Relaxed structures from a DFT study of Mn at the coincidence interface of Cu(111) with Ta-terminated rock-salt TaN(111)

They can include metastable forms and reference structures, such as a clean host or a free molecule. Learned potentials proposed many of the starting structures, and made any amorphous part.

A periodic cell (Cu90MnN27Ta36, net moment 3.7 μB), relaxed in r2SCAN with the first 31 atoms held:
154
Lattice="8.849 2.1896 0 -6.3207 6.5687 0 -0.1344 -0.0832 24.7872" pbc="T T T"
N 7.215 2.768 20.003
N 2.068 4.055 20.027
N 5.17 4.877 20.002
N -0.067 6.263 20.035
N 3.069 7.155 19.972
N 1.239 1.227 20.11
N 4.241 1.917 20.127
N -2.952 5.534 20.111
N -0.879 3.367 20.163
Ta 1.726 5.855 21.244
Ta 2.958 0.715 21.276
Ta 5.993 1.456 21.348
Ta 3.802 3.659 21.331
Ta 0.859 2.966 21.392
Ta -4.254 4.325 21.374
Ta -1.238 5.134 21.383
Ta -6.3 6.526 21.372
Ta -2.135 2.138 21.494
Cu 2.815 2.217 23.488
Cu 1.881 4.418 23.471
Cu -4.516 6.466 23.514
Cu 0.386 6.465 23.469
Cu 2.893 6.743 23.49
Cu -1.986 6.762 23.5
Cu 0.352 1.827 23.629
Cu 7.64 2.165 23.6
Cu 5.226 2.514 23.591
Cu -0.539 4.129 23.614
Cu -2.955 4.54 23.603
Cu 4.375 4.782 23.573
Cu -2.065 2.259 23.967
Cu 3.159 3.791 0.808
Cu -0.685 5.919 0.815
Cu -5.78 5.999 0.816
Cu 1.845 5.961 0.797
Cu 1.871 1.554 0.89
Cu 4.341 1.591 0.879
Cu 0.668 3.703 0.905
Cu -3.185 6 0.888
Cu 4.396 6.066 0.876
Cu 0.481 8.119 0.89
Cu -0.68 1.536 1.035
Cu -1.904 3.814 1.035
Cu 5.595 3.797 1.015
Cu 0.583 5.232 2.905
Cu 3.106 5.238 2.893
Cu -4.485 5.261 2.947
Cu 1.84 7.423 2.896
Cu 0.606 0.847 2.993
Cu 3.11 0.857 2.994
Cu -0.659 3.046 3.009
Cu 1.874 3.037 2.964
Cu 4.351 3.031 2.987
Cu 6.883 3.023 3.002
Cu -1.95 5.264 2.995
Cu 5.62 5.255 2.999
Cu -0.705 7.404 2.954
Cu -1.955 2.312 5.022
Cu 0.595 2.312 5.046
Cu 5.62 2.294 5.036
Cu 8.165 2.299 5.011
Cu -3.227 4.519 5.032
Cu -0.677 4.515 5.022
Cu 1.846 4.508 4.996
Cu 4.348 4.504 5.014
Cu 0.583 6.684 4.986
Cu 3.095 6.694 4.984
Cu 3.104 2.308 5.083
Cu -4.477 6.695 5.07
Cu -1.955 6.697 5.074
Cu -0.684 1.564 7.05
Cu -1.951 3.788 7.044
Cu 5.599 3.767 7.041
Cu 0.597 3.79 7.073
Cu 3.08 3.778 7.121
Cu -5.755 5.945 7.098
Cu -3.224 5.964 7.145
Cu -0.664 5.976 7.095
Cu 1.84 5.96 7.086
Cu 4.331 5.972 7.054
Cu 0.578 8.116 7.058
Cu 1.836 1.58 7.17
Cu 4.367 1.576 7.17
Cu -0.655 3.03 9.028
Cu 6.845 2.991 9.009
Cu 5.595 5.274 9.017
Cu -1.859 5.261 9.13
Cu 0.533 0.77 9.179
Cu 4.296 3.092 9.184
Cu -4.485 5.21 9.202
Cu 0.609 5.231 9.202
Cu 3.082 5.255 9.207
Cu 1.822 7.384 9.197
Cu -0.67 7.452 9.25
Cu 3.102 0.838 9.266
Cu 1.787 3.029 9.252
Cu -1.972 2.277 10.841
Cu 7.781 2.203 11.241
Mn -2.926 4.58 11.233
Cu 0.423 1.996 11.275
Cu 5.394 2.56 11.288
Cu -0.453 4.245 11.251
Cu 4.444 4.789 11.264
Cu -4.452 6.611 11.337
Cu 2.946 2.323 11.354
Cu 1.973 4.509 11.387
Cu 0.506 6.548 11.396
Cu -1.87 6.833 11.36
Cu 3.034 6.809 11.398
Ta -1.953 2.363 13.311
Ta 0.194 0.166 13.463
Ta 3.098 0.862 13.545
Ta 5.995 1.522 13.547
Ta 1.016 3.065 13.525
Ta 3.899 3.692 13.523
Ta -4.114 4.524 13.542
Ta -1.154 5.262 13.529
Ta 1.804 5.943 13.687
N 5.685 3.342 14.662
N 1.444 7.807 14.723
N -0.34 1.831 14.753
N -2.396 3.961 14.77
N 3.625 5.445 14.791
N -4.506 6.221 14.814
N 2.622 2.49 14.938
N 0.391 4.616 14.902
N -1.626 6.894 14.944
Ta 2.224 4.322 15.983
Ta 0.211 6.471 15.994
Ta 7.243 2.806 16.146
Ta 3.052 7.161 16.136
Ta 1.233 1.205 16.193
Ta 4.467 2.163 16.162
Ta -0.879 3.361 16.212
Ta 5.239 4.916 16.158
Ta -2.959 5.563 16.199
N 3.098 0.868 17.187
N 1.018 3.049 17.277
N -1.11 5.269 17.257
N 3.75 3.788 17.434
N 1.737 5.874 17.493
N -0.283 7.964 17.476
N -0.027 -0.035 17.599
N -4.237 4.332 17.585
N -2.108 2.15 17.683
Ta -0.271 1.837 18.713
Ta 2.556 2.36 18.704
Ta 5.396 3.085 18.702
Ta -2.37 4.01 18.709
Ta 0.349 4.542 18.703
Ta -4.468 6.219 18.666
Ta -1.755 6.801 18.704
Ta 3.379 5.319 18.884
Ta 1.25 7.53 18.906

A periodic cell (Cu90MnN27Ta36, net moment 3.9 μB), relaxed in r2SCAN with the first 31 atoms held:
154
Lattice="8.849 2.1896 0 -6.3207 6.5687 0 -0.1344 -0.0832 24.7872" pbc="T T T"
N 7.215 2.768 20.003
N 2.068 4.055 20.027
N 5.17 4.877 20.002
N -0.067 6.263 20.035
N 3.069 7.155 19.972
N 1.239 1.227 20.11
N 4.241 1.917 20.127
N -2.952 5.534 20.111
N -0.879 3.367 20.163
Ta 1.726 5.855 21.244
Ta 2.958 0.715 21.276
Ta 5.993 1.456 21.348
Ta 3.802 3.659 21.331
Ta 0.859 2.966 21.392
Ta -4.254 4.325 21.374
Ta -1.238 5.134 21.383
Ta -6.3 6.526 21.372
Ta -2.135 2.138 21.494
Cu 2.815 2.217 23.488
Cu 1.881 4.418 23.471
Cu -4.516 6.466 23.514
Cu 0.386 6.465 23.469
Cu 2.893 6.743 23.49
Cu -1.986 6.762 23.5
Cu 0.352 1.827 23.629
Cu 7.64 2.165 23.6
Cu 5.226 2.514 23.591
Cu -0.539 4.129 23.614
Cu -2.955 4.54 23.603
Cu 4.375 4.782 23.573
Cu -2.065 2.259 23.967
Cu 3.16 3.789 0.806
Cu -0.684 5.917 0.816
Cu 1.845 5.959 0.796
Cu 3.07 8.186 0.817
Cu 1.872 1.551 0.889
Cu 4.342 1.589 0.878
Cu 0.669 3.7 0.905
Cu -3.184 5.997 0.888
Cu 4.397 6.064 0.876
Cu 0.483 8.117 0.889
Cu -0.679 1.534 1.035
Cu -1.903 3.812 1.036
Cu 5.597 3.796 1.015
Cu 0.583 5.228 2.904
Cu 3.106 5.234 2.891
Cu -4.483 5.256 2.947
Cu 1.839 7.418 2.896
Cu 0.607 0.842 2.992
Cu 3.112 0.851 2.991
Cu -0.658 3.042 3.011
Cu 1.874 3.031 2.963
Cu 4.35 3.028 2.981
Cu 6.885 3.02 3.003
Cu -1.949 5.259 2.998
Cu 5.622 5.252 3
Cu -0.703 7.401 2.952
Cu -1.953 2.308 5.025
Cu 0.594 2.305 5.047
Cu 5.616 2.295 5.03
Cu 8.168 2.292 5.01
Cu -3.224 4.513 5.036
Cu -0.678 4.51 5.029
Cu 1.843 4.5 4.991
Cu 4.347 4.499 5.01
Cu 0.578 6.677 4.986
Cu 3.095 6.687 4.979
Cu 3.105 2.298 5.075
Cu -4.474 6.687 5.069
Cu -1.95 6.692 5.074
Cu 5.596 3.768 7.041
Cu 0.566 8.116 7.042
Cu -0.685 1.551 7.052
Cu -1.949 3.783 7.056
Cu 0.595 3.78 7.076
Cu 3.077 3.764 7.104
Cu -5.748 5.934 7.096
Cu 1.835 5.949 7.068
Cu -3.211 5.959 7.144
Cu -0.67 5.966 7.118
Cu 4.332 5.965 7.053
Cu 1.834 1.569 7.168
Cu 4.366 1.573 7.167
Cu -0.652 3.009 9.03
Cu 6.833 2.988 9.009
Cu 5.598 5.269 9.026
Cu 1.792 7.385 9.139
Cu 0.536 0.744 9.192
Cu 1.783 3.016 9.25
Cu 4.293 3.088 9.177
Cu -4.451 5.201 9.192
Cu -1.873 5.242 9.179
Cu 0.605 5.22 9.209
Cu 3.078 5.234 9.177
Cu 3.1 0.842 9.257
Cu -0.686 7.441 9.253
Cu -1.979 2.276 10.846
Cu 7.753 2.216 11.242
Cu -0.479 4.219 11.244
Cu 0.436 1.972 11.288
Cu 5.373 2.517 11.278
Cu -2.91 4.533 11.255
Cu 4.471 4.773 11.266
Cu -4.402 6.584 11.343
Mn 3.014 6.796 11.311
Cu 2.948 2.316 11.355
Cu 1.946 4.477 11.384
Cu 0.468 6.535 11.401
Cu -1.907 6.772 11.359
Ta -1.947 2.356 13.317
Ta 0.196 0.162 13.465
Ta 5.998 1.516 13.543
Ta 1.012 3.069 13.536
Ta 3.897 3.708 13.528
Ta -4.091 4.532 13.513
Ta -1.145 5.259 13.517
Ta 3.101 0.877 13.553
Ta 1.821 5.948 13.701
N 5.685 3.34 14.653
N 1.451 7.806 14.729
N -0.336 1.828 14.755
N -2.394 3.964 14.761
N 3.64 5.473 14.79
N -4.496 6.211 14.803
N 2.623 2.488 14.943
N 0.382 4.615 14.909
N -1.622 6.89 14.94
Ta 2.233 4.321 15.979
Ta 0.21 6.473 15.989
Ta 7.243 2.808 16.149
Ta 3.065 7.174 16.145
Ta 1.243 1.196 16.193
Ta 4.472 2.168 16.163
Ta -0.882 3.359 16.203
Ta 5.239 4.917 16.157
Ta -2.954 5.564 16.196
N 3.106 0.868 17.186
N 1.016 3.049 17.266
N -1.107 5.266 17.256
N 3.75 3.789 17.437
N 1.74 5.876 17.488
N -0.282 7.961 17.474
N -0.033 -0.027 17.607
N -4.23 4.329 17.589
N -2.107 2.153 17.684
Ta -0.269 1.844 18.717
Ta 2.55 2.359 18.701
Ta 5.4 3.085 18.701
Ta -2.366 4.012 18.709
Ta 0.351 4.541 18.702
Ta -4.47 6.219 18.663
Ta -1.753 6.799 18.704
Ta 3.379 5.32 18.886
Ta 1.249 7.529 18.905

A periodic cell (Cu90MnN27Ta36, net moment 3.8 μB), relaxed in r2SCAN with the first 31 atoms held:
154
Lattice="8.849 2.1896 0 -6.3207 6.5687 0 -0.1344 -0.0832 24.7872" pbc="T T T"
N 7.215 2.768 20.003
N 2.068 4.055 20.027
N 5.17 4.877 20.002
N -0.067 6.263 20.035
N 3.069 7.155 19.972
N 1.239 1.227 20.11
N 4.241 1.917 20.127
N -2.952 5.534 20.111
N -0.879 3.367 20.163
Ta 1.726 5.855 21.244
Ta 2.958 0.715 21.276
Ta 5.993 1.456 21.348
Ta 3.802 3.659 21.331
Ta 0.859 2.966 21.392
Ta -4.254 4.325 21.374
Ta -1.238 5.134 21.383
Ta -6.3 6.526 21.372
Ta -2.135 2.138 21.494
Cu 2.815 2.217 23.488
Cu 1.881 4.418 23.471
Cu -4.516 6.466 23.514
Cu 0.386 6.465 23.469
Cu 2.893 6.743 23.49
Cu -1.986 6.762 23.5
Cu 0.352 1.827 23.629
Cu 7.64 2.165 23.6
Cu 5.226 2.514 23.591
Cu -0.539 4.129 23.614
Cu -2.955 4.54 23.603
Cu 4.375 4.782 23.573
Cu -2.065 2.259 23.967
Cu 3.162 3.788 0.807
Cu -0.683 5.915 0.816
Cu 1.847 5.956 0.795
Cu 3.071 8.183 0.818
Cu 1.874 1.549 0.889
Cu 4.343 1.587 0.88
Cu 0.671 3.697 0.903
Cu -3.183 5.995 0.89
Cu 4.399 6.062 0.878
Cu 0.483 8.114 0.89
Cu -0.678 1.532 1.035
Cu -1.902 3.811 1.037
Cu 5.599 3.793 1.017
Cu 0.586 5.224 2.902
Cu 3.111 5.232 2.892
Cu 1.841 7.414 2.896
Cu 0.61 0.838 2.992
Cu 3.115 0.85 2.997
Cu -0.654 3.039 3.008
Cu 1.879 3.028 2.962
Cu 4.354 3.025 2.986
Cu 6.889 3.015 3.004
Cu 5.625 5.25 3.001
Cu -4.481 5.254 2.95
Cu -1.947 5.258 2.999
Cu -0.702 7.397 2.957
Cu -1.949 2.303 5.022
Cu 0.6 2.301 5.041
Cu 5.624 2.287 5.035
Cu 8.174 2.284 5.012
Cu -3.222 4.512 5.037
Cu -0.674 4.507 5.023
Cu 1.853 4.498 4.989
Cu 4.353 4.496 5.013
Cu 0.582 6.669 4.986
Cu 3.098 6.685 4.984
Cu 3.11 2.298 5.083
Cu -4.471 6.683 5.079
Cu -1.951 6.687 5.085
Cu -0.677 1.546 7.043
Cu -1.944 3.779 7.048
Cu 5.606 3.762 7.04
Cu 0.58 8.097 7.044
Cu 0.607 3.779 7.057
Cu 3.087 3.766 7.119
Cu -5.742 5.928 7.115
Cu 1.842 5.946 7.077
Cu -0.67 5.959 7.118
Cu 4.335 5.964 7.054
Cu 1.839 1.567 7.17
Cu 4.373 1.57 7.173
Cu -3.216 5.948 7.169
Cu -0.628 3.015 9.01
Cu 6.847 2.962 8.994
Cu 5.602 5.276 9.017
Cu 0.534 0.746 9.193
Cu 1.798 3.018 9.246
Cu 4.308 3.099 9.189
Cu -4.46 5.185 9.243
Cu -1.861 5.232 9.185
Cu 0.613 5.216 9.196
Cu 3.083 5.244 9.198
Cu 1.821 7.364 9.182
Cu 3.102 0.837 9.261
Cu -0.677 7.434 9.251
Mn -1.955 2.26 10.882
Cu 7.774 2.164 11.248
Cu 0.483 1.952 11.289
Cu 2.95 2.304 11.348
Cu 5.359 2.523 11.29
Cu -0.419 4.221 11.256
Cu -2.864 4.556 11.27
Cu 4.453 4.841 11.284
Cu -4.407 6.543 11.344
Cu 1.989 4.498 11.381
Cu 0.489 6.525 11.387
Cu -1.894 6.782 11.356
Cu 3.005 6.8 11.377
Ta -1.953 2.359 13.378
Ta 0.211 0.162 13.453
Ta 3.097 0.871 13.544
Ta 5.997 1.509 13.539
Ta 1.021 3.075 13.531
Ta 3.897 3.698 13.52
Ta -4.104 4.541 13.487
Ta -1.146 5.268 13.511
Ta 1.815 5.948 13.669
N 5.676 3.329 14.665
N 1.456 7.804 14.714
N -0.321 1.825 14.757
N -2.406 3.989 14.762
N 3.64 5.474 14.768
N -4.497 6.202 14.805
N 2.624 2.494 14.939
N 0.394 4.632 14.908
N -1.621 6.891 14.937
Ta 2.24 4.333 15.979
Ta 0.214 6.484 15.998
Ta 7.248 2.802 16.145
Ta 3.052 7.16 16.142
Ta 1.237 1.194 16.188
Ta 4.468 2.165 16.161
Ta -0.878 3.366 16.206
Ta 5.237 4.928 16.152
Ta -2.955 5.561 16.2
N 3.102 0.87 17.184
N 1.019 3.049 17.262
N -1.105 5.269 17.256
N 3.754 3.792 17.433
N 1.735 5.873 17.494
N -0.285 7.967 17.479
N -0.029 -0.028 17.605
N -4.233 4.332 17.588
N -2.108 2.15 17.68
Ta -0.271 1.844 18.715
Ta 2.554 2.36 18.699
Ta 5.396 3.086 18.702
Ta -2.369 4.008 18.709
Ta 0.351 4.539 18.703
Ta -4.468 6.221 18.663
Ta -1.757 6.802 18.704
Ta 3.376 5.322 18.885
Ta 1.252 7.527 18.905

A periodic cell (Cu90MnN27Ta36, net moment 4.2 μB), relaxed in r2SCAN with the first 31 atoms held:
154
Lattice="8.849 2.1896 0 -6.3207 6.5687 0 -0.1344 -0.0832 24.7872" pbc="T T T"
N 7.215 2.768 20.003
N 2.068 4.055 20.027
N 5.17 4.877 20.002
N -0.067 6.263 20.035
N 3.069 7.155 19.972
N 1.239 1.227 20.11
N 4.241 1.917 20.127
N -2.952 5.534 20.111
N -0.879 3.367 20.163
Ta 1.726 5.855 21.244
Ta 2.958 0.715 21.276
Ta 5.993 1.456 21.348
Ta 3.802 3.659 21.331
Ta 0.859 2.966 21.392
Ta -4.254 4.325 21.374
Ta -1.238 5.134 21.383
Ta -6.3 6.526 21.372
Ta -2.135 2.138 21.494
Cu 2.815 2.217 23.488
Cu 1.881 4.418 23.471
Cu -4.516 6.466 23.514
Cu 0.386 6.465 23.469
Cu 2.893 6.743 23.49
Cu -1.986 6.762 23.5
Cu 0.352 1.827 23.629
Cu 7.64 2.165 23.6
Cu 5.226 2.514 23.591
Cu -0.539 4.129 23.614
Cu -2.955 4.54 23.603
Cu 4.375 4.782 23.573
Cu -2.065 2.259 23.967
Cu 3.16 3.787 0.809
Cu -0.683 5.914 0.817
Cu 1.847 5.957 0.797
Cu 3.07 8.184 0.819
Cu 1.873 1.549 0.89
Cu 4.342 1.586 0.878
Cu 0.669 3.698 0.906
Cu -3.184 5.995 0.889
Cu 4.398 6.062 0.878
Cu 0.484 8.115 0.89
Cu -0.679 1.532 1.036
Cu -1.903 3.81 1.037
Cu 5.596 3.793 1.014
Cu 0.586 5.224 2.908
Cu 3.108 5.23 2.894
Cu -4.483 5.253 2.948
Cu 1.841 7.414 2.899
Cu 0.608 0.839 2.994
Cu 3.113 0.848 2.995
Cu -0.656 3.038 3.012
Cu 1.876 3.028 2.966
Cu 4.353 3.02 2.983
Cu 6.885 3.016 3.002
Cu 5.623 5.248 3.001
Cu -1.947 5.255 2.998
Cu -0.7 7.396 2.953
Cu -1.953 2.304 5.025
Cu 5.624 2.283 5.035
Cu 8.166 2.289 5.01
Cu -3.224 4.508 5.034
Cu -0.674 4.506 5.03
Cu 1.848 4.496 4.999
Cu 4.349 4.487 5.007
Cu 0.585 6.672 4.994
Cu 3.098 6.682 4.986
Cu 0.596 2.301 5.051
Cu 3.107 2.293 5.083
Cu -4.474 6.683 5.071
Cu -1.945 6.687 5.071
Cu 5.603 3.748 7.037
Cu -0.686 1.552 7.053
Cu -1.949 3.781 7.053
Cu 0.599 3.777 7.079
Cu 3.078 3.756 7.118
Cu -5.752 5.93 7.1
Cu 1.845 5.947 7.089
Cu 4.338 5.944 7.052
Cu -3.207 5.956 7.14
Cu -0.664 5.962 7.118
Cu 0.578 8.104 7.061
Cu 1.836 1.561 7.176
Cu 4.371 1.564 7.169
Cu -0.653 3.02 9.03
Cu 6.844 2.972 9.018
Cu 5.63 5.222 9.017
Cu 0.514 0.762 9.189
Cu 4.297 3.085 9.184
Cu -1.85 5.249 9.181
Cu 0.609 5.213 9.21
Cu 3.07 5.206 9.206
Cu 1.795 7.36 9.202
Cu 3.1 0.86 9.269
Cu 1.775 3.01 9.268
Mn -4.456 5.17 9.267
Cu -0.687 7.445 9.265
Cu -1.957 2.272 10.851
Cu 0.437 1.938 11.298
Cu 7.741 2.194 11.257
Cu 5.356 2.586 11.301
Cu -0.405 4.197 11.259
Cu -2.801 4.541 11.295
Cu 4.478 4.884 11.278
Cu 2.931 2.31 11.366
Cu 2.005 4.512 11.402
Cu 0.478 6.522 11.403
Cu -4.405 6.562 11.381
Cu -1.895 6.811 11.367
Cu 2.975 6.827 11.418
Ta -1.947 2.357 13.32
Ta 0.201 0.159 13.468
Ta 5.998 1.521 13.54
Ta 1.02 3.07 13.531
Ta 3.906 3.707 13.523
Ta -4.094 4.549 13.484
Ta -1.142 5.262 13.518
Ta 3.105 0.876 13.568
Ta 1.811 5.947 13.701
N 5.689 3.344 14.656
N 1.448 7.806 14.731
N -0.334 1.83 14.751
N -2.401 3.971 14.753
N 3.647 5.478 14.76
N -4.495 6.204 14.811
N 2.622 2.493 14.944
N 0.393 4.618 14.909
N -1.616 6.888 14.944
Ta 2.244 4.329 15.981
Ta 0.212 6.473 15.994
Ta 7.243 2.809 16.144
Ta 5.232 4.927 16.149
Ta 3.064 7.157 16.143
Ta 1.237 1.2 16.191
Ta 4.47 2.169 16.159
Ta -0.879 3.363 16.202
Ta -2.953 5.558 16.197
N 3.103 0.868 17.183
N 1.019 3.051 17.265
N -1.107 5.267 17.259
N 3.753 3.788 17.44
N 1.737 5.874 17.493
N -0.282 7.966 17.473
N -0.03 -0.031 17.6
N -4.23 4.332 17.594
N -2.109 2.154 17.68
Ta -0.271 1.841 18.714
Ta 2.551 2.358 18.701
Ta 5.399 3.085 18.701
Ta -2.367 4.01 18.709
Ta 0.351 4.539 18.702
Ta -4.468 6.222 18.665
Ta -1.755 6.803 18.704
Ta 3.378 5.322 18.887
Ta 1.25 7.529 18.903

A periodic cell (Cu90MnN27Ta36, net moment 4.2 μB), relaxed in r2SCAN with the first 31 atoms held:
154
Lattice="8.849 2.1896 0 -6.3207 6.5687 0 -0.1344 -0.0832 24.7872" pbc="T T T"
N 7.215 2.768 20.003
N 2.068 4.055 20.027
N 5.17 4.877 20.002
N -0.067 6.263 20.035
N 3.069 7.155 19.972
N 1.239 1.227 20.11
N 4.241 1.917 20.127
N -2.952 5.534 20.111
N -0.879 3.367 20.163
Ta 1.726 5.855 21.244
Ta 2.958 0.715 21.276
Ta 5.993 1.456 21.348
Ta 3.802 3.659 21.331
Ta 0.859 2.966 21.392
Ta -4.254 4.325 21.374
Ta -1.238 5.134 21.383
Ta -6.3 6.526 21.372
Ta -2.135 2.138 21.494
Cu 2.815 2.217 23.488
Cu 1.881 4.418 23.471
Cu -4.516 6.466 23.514
Cu 0.386 6.465 23.469
Cu 2.893 6.743 23.49
Cu -1.986 6.762 23.5
Cu 0.352 1.827 23.629
Cu 7.64 2.165 23.6
Cu 5.226 2.514 23.591
Cu -0.539 4.129 23.614
Cu -2.955 4.54 23.603
Cu 4.375 4.782 23.573
Cu -2.065 2.259 23.967
Cu 3.164 3.791 0.808
Cu -0.682 5.918 0.816
Cu -5.776 5.997 0.819
Cu 1.849 5.96 0.797
Cu 1.876 1.554 0.887
Cu 4.345 1.591 0.88
Cu 0.671 3.703 0.903
Cu -3.182 5.999 0.889
Cu 4.4 6.066 0.879
Cu 0.486 8.117 0.892
Cu -0.676 1.534 1.033
Cu -1.901 3.814 1.037
Cu 5.6 3.797 1.017
Cu 0.587 5.231 2.906
Cu 3.112 5.239 2.896
Cu 1.845 7.42 2.9
Cu 0.616 0.846 2.989
Cu 3.117 0.856 2.994
Cu -0.653 3.042 3.006
Cu 1.879 3.038 2.958
Cu 4.358 3.033 2.986
Cu 6.892 3.021 3.003
Cu -4.478 5.259 2.953
Cu -1.946 5.262 2.998
Cu 5.627 5.256 3.004
Cu -0.7 7.403 2.955
Cu -1.947 2.309 5.024
Cu 0.604 2.313 5.04
Cu 5.629 2.296 5.033
Cu 8.183 2.296 5.008
Cu -3.219 4.518 5.045
Cu -0.673 4.509 5.019
Cu 1.851 4.511 4.996
Cu 4.354 4.506 5.019
Cu 0.585 6.682 4.991
Cu 3.104 6.693 4.993
Cu 3.107 2.314 5.07
Cu -4.465 6.694 5.078
Cu -1.949 6.695 5.076
Cu -0.663 1.563 7.039
Cu 5.607 3.768 7.046
Cu 4.362 1.588 7.144
Cu -1.942 3.78 7.056
Cu 0.605 3.789 7.07
Cu 3.083 3.785 7.12
Cu -5.727 5.939 7.113
Cu -0.666 5.963 7.102
Cu 1.843 5.963 7.089
Cu 4.341 5.973 7.075
Cu 0.596 8.126 7.05
Cu 1.846 1.584 7.165
Cu -3.207 5.961 7.173
Cu -0.627 3.023 9.027
Cu 6.881 3.037 9.002
Cu 5.609 5.266 9.034
Cu 0.556 0.758 9.182
Cu 4.291 3.113 9.189
Cu -1.861 5.219 9.18
Cu 0.636 5.215 9.208
Cu 3.091 5.259 9.215
Cu 1.864 7.392 9.196
Cu 3.085 0.837 9.268
Cu 1.799 3.02 9.259
Cu -4.439 5.185 9.264
Mn -0.664 7.463 9.273
Cu -1.958 2.298 10.851
Cu 7.726 2.196 11.245
Cu 0.437 1.94 11.289
Cu 5.352 2.617 11.323
Cu -0.415 4.207 11.253
Cu -2.83 4.555 11.281
Cu 4.473 4.884 11.293
Cu 2.935 2.3 11.361
Cu 2.006 4.501 11.397
Cu -4.404 6.544 11.358
Cu 0.494 6.506 11.425
Cu -1.897 6.799 11.391
Cu 2.986 6.827 11.402
Ta -1.959 2.344 13.32
Ta 0.197 0.158 13.46
Ta 5.99 1.515 13.535
Ta 1.014 3.068 13.526
Ta 3.901 3.705 13.532
Ta -4.099 4.541 13.49
Ta -1.145 5.26 13.517
Ta 3.092 0.875 13.566
Ta 1.816 5.944 13.704
N -0.339 1.829 14.746
N 5.684 3.335 14.666
N -2.402 3.966 14.749
N 1.442 7.805 14.722
N 3.649 5.473 14.776
N -4.501 6.202 14.806
N 2.618 2.492 14.944
N 0.389 4.62 14.905
N -1.623 6.889 14.942
Ta 2.235 4.326 15.976
Ta 0.209 6.475 15.994
Ta 7.246 2.805 16.146
Ta 3.059 7.163 16.142
Ta 1.233 1.198 16.185
Ta 4.466 2.166 16.166
Ta -0.88 3.362 16.2
Ta 5.239 4.928 16.152
Ta -2.954 5.555 16.193
N 3.098 0.864 17.182
N 1.016 3.048 17.265
N -1.108 5.266 17.257
N 3.752 3.793 17.434
N 1.736 5.874 17.489
N -0.282 7.965 17.476
N -0.028 -0.031 17.604
N -4.233 4.334 17.59
N -2.107 2.152 17.682
Ta -0.27 1.841 18.714
Ta 2.553 2.36 18.699
Ta 5.396 3.085 18.699
Ta -2.367 4.01 18.709
Ta 0.351 4.539 18.701
Ta -4.467 6.223 18.666
Ta -1.756 6.802 18.703
Ta 3.377 5.321 18.884
Ta 1.251 7.528 18.905
